At the RPBE level, isolated W_ad on Au(111) (biaxial tension, ε = 1.5%) (remark: not checked against measurements; the adatom is metastable, as it's lower once it enters or rearranges the surface) shows a hopping barrier along the easiest diffusion direction of 0.103 eV and an energy barrier for the exchange mechanism with a surface atom of 0.078 eV.

At the HSE06//r2SCAN+rVV10 level, HBr/GaAs(110) (2.2 molecules nm⁻² adsorbed on the clean surface) (1.35 nm² cell) (remark: r2SCAN+rVV10 missed its lab check on level shifts) shows a HOMO level of the slab's upper half relative to vacuum of -6.00 eV and a lowest unoccupied eigenvalue of the upper half of the slab, aligned to the vacuum level of -4.18 eV.

At the PBEsol ΔSCF on HSE06 geometries level, an N atom (bonded to 3 Si at 1.69 to 1.78 Å; 4.3 Å from the defect's centre; 1.7 Å into the amorphous Si2N2O from the interface) at an N vacancy (charge +1; 0.7 Å into the amorphous Si2N2O from the interface) in a stack of Si2N2O/Si(001) (remark: atoms' shifts narrowly missed their lab check; one small model of the interface; atoms move off their sites; not converged with the cell's size) shows a N 1s core-level shift relative to the same atom in the defect-free structure of 0.00 eV and an initial-state component of the N 1s CLS vs. the same atom in the defect-free cell of 0.17 eV.

According to r²SCAN, an In atom (bonded to 6 O; 3.37 Å from the defect) at an O vacancy holding one H (charge +1; as H on metal; the missing O was bonded to 4 In; nearest metals In at 2.1 Å, In at 2.1 Å, In at 2.5 Å, In at 2.9 Å and Zn at 3.7 Å) in amorphous InGaZnO_x (In/Ga/Zn molar ratio 10/1/1) (remark: not checked against measurements; a learned potential made the glass; without the cell's charged background, about 0.2 eV higher per unit of positive charge; with the core hole its sign may differ) has an In 1s binding energy shift without final-state effects, relative to the In average in the defect-free film of -0.33 eV and an initial-state ΔBE(In 1s) vs. the same atom without the defect of 0.04 eV.

According to rev-vdW-DF2//r2SCAN+rVV10, the reaction H(surface) + 1/2 Cl2(g) → Cl(surface) + 1/2 H2(g) on Cl-substituted H/4H-SiC(0001) (one H atop each outermost Si, 12.2 H per nm² replaced) (0.98 nm² cell) (remark: r2SCAN+rVV10 missed its lab check on metals; a rebuilt layer, which a real surface needn't reach; on the hexagonally stacked one of this polytype's two terraces) has a ΔE_r averaged over coverage from 0 to this value of -1.33 eV.

According to PBEsol on HSE06 geometries, the boron-germanium pair (B_C–Ge_C) in cubic C (Fd-3m) (charge 0, spin 1/2, about C3v symmetry, nucleus: Ge with 3 C at 1.78 Å and 1 B at 1.86 Å, part of the defect, 1.86 Å from the atom with the most spin) has a ⁷³Ge quadrupolar coupling constant of -34.9 MHz and a site spin magnetisation (Voronoi-cell integration) of 0.159 electrons.

At the r²SCAN level, pristine fcc Cu (pulled normal to (321) at 0 K with the lateral lattice held and no shear, in its smallest cell, which allows no slip) shows a ½(σ_xx + σ_yy) at peak σ_zz, z along the loading normal, tension positive of 14.5 GPa.

According to RPBE//rev-vdW-DF2, the reaction IrCl(CO)3* → Ir(CO)3* + Cl* on Ir(111) precovered with 6.8 Cl per nm² (1.03 nm² cell) (remark: the barrier may be too high, as the path starts above the reactants' lowest state; the saddle has no imaginary mode on a rigid slab; the reactant is unbound in this method, so this means little) has a reaction barrier measured from the adsorbed reactant of 0.69 eV.

According to r²SCAN, cubic ZnTe (zinc telluride) (F-43m) (in shear on (111) along [1-10], other stresses relaxed) has an interatomic distance of the most elongated Zn-Te neighbor pair at 0% applied shear strain of 2.648 Å, an interatomic distance of the most elongated Zn-Te neighbor pair at 1.4% applied shear strain of 2.648 Å, an interatomic distance of the most elongated Zn-Te neighbor pair at 3.5% applied shear strain of 2.650 Å, an interatomic distance of the most elongated Zn-Te neighbor pair at 7% applied shear strain of 2.654 Å, an interatomic distance of the most elongated Zn-Te neighbor pair at 10.5% applied shear strain of 2.660 Å and an interatomic distance of the most elongated Zn-Te neighbor pair at 14% applied shear strain of 2.669 Å.

At the GGA-PBEsol level, an anatase TiO2 supercell of 16 formula units with 1 In and 1 Sb substituting for Ti (lowest arrangement found, stress-free, space group P1, the ideal anatase cell's axes a ≤ b) (remark: not checked against measurements; functionals disagree on whether it's polar; includes local shifts around the defects) shows an average polar shift of Ti in the a direction of 0.007 Å, a mean Ti polar displacement ⟨u_b⟩ of 0.004 Å and an average polar shift of Ti in the c direction of 0.003 Å.

At the HSE06 on r2SCAN geometries level, an In atom (bonded to 5 O; 3.93 Å from the defect) at an O vacancy (charge 0; the missing O was bonded to 2 In and 2 Zn; nearest metals In at 1.5 Å, Zn at 1.9 Å, Zn at 2.4 Å, In at 2.5 Å and Zn at 2.9 Å) in amorphous oxide of In and Zn in the atomic ratio 1:2 (remark: such values missed their lab check, which had only other elements; a learned potential made the glass; includes a lasting rearrangement of the glass) shows a ¹¹⁵In quadrupolar coupling constant C_Q of 107 MHz.

At the r²SCAN level, diffusion of the pair of substitutional As and a vacancy on Si sites along the Σ5 (001) twist grain boundary in diamond-cubic Si (charge 0) (remark: not checked against measurements) shows a segregation energy relative to the same defect in bulk Si (negative = favorable) of -2.06 eV.

According to r²SCAN, an In atom (bonded to 6 O; 3.64 Å from the defect) at an O vacancy holding one H (charge -1; as H on metal; the missing O was bonded to 1 In and 2 Ga; nearest metals Ga at 1.7 Å, Ga at 1.8 Å, In at 2.4 Å, Zn at 2.8 Å and Zn at 3.2 Å) in amorphous InGaZnO4 (remark: not checked against measurements; a learned potential made the glass; metals trap two of the electrons, and in HSE06 such forms are almost never as stable as charge +1; without the cell's charged background, about 0.2 eV higher per unit of positive charge; with the core hole its sign may differ) has an In 1s binding energy shift without final-state effects, relative to the In average in the defect-free film of -0.39 eV and an initial-state ΔBE(In 1s) vs. the same atom without the defect of 0.20 eV.

According to rev-vdW-DF2, the Al(N(CH3)2)F adspecies on (110)-oriented RuAl ending in a mixed Al/Ru layer has a nearest-neighbour Al_ads–Ru_surf distance of 2.41 Å, a minimum Al(ads)-Al(surf) bond distance of 2.97 Å, a nearest-neighbour N_ads–Ru_surf distance of 2.22 Å, an adsorbate Al–N bond length of 1.91 Å, an adsorbate C–N bond length of 1.48 Å and an adsorbate Al–F bond length of 1.68 Å.

According to r2SCAN+rVV10, the band of the antisymmetric N-H stretch of weakly hydrogen-bonded NH2 bonded to Hf and Si (one mode per cell) at the reacting site before the step N-Hf(NH2)(NMe2)2* + NH3 → N-Hf(NH2)2(NMe2)* + HNMe2 (earlier: Hf(NMe2)4 binds at N-H and loses NMe2 as HNMe2, then NH3 replaces the grafted group's NMe2 with NH2, releasing HNMe2) on β-Si3N4(0001) covered with NH2 (6.0 nm⁻²) and NH (6.0 nm⁻²) (1.5 nm² cell) (remark: such values missed their lab check in r2SCAN+rVV10; rough for a hydrogen-bonded group) has a band position with Morse anharmonic correction of 3378 cm⁻¹.

At the r2SCAN on HSE06 geometries level, the lanthanum-tantalum pair (La_Zr–Ta_Zr) in monoclinic ZrO2 (charge +1, spin 1/2, about C1 symmetry, nucleus: Zr with 7 O at 2.03 to 2.27 Å, 2.27 Å from the atom with the most spin) (remark: not checked against measurements; a lower, rearranged state exists) shows a ⁹¹Zr quadrupole coupling constant C_Q of -22.5 MHz.